Simulation summary

With PBEsol, we obtain for marcasite-type iron diselenide (-1% uniaxial strain along [001]) a longest Se bond length in the first coordination shell of 2.563 Å and a mean lateral strain ε_lat of 0.247 %.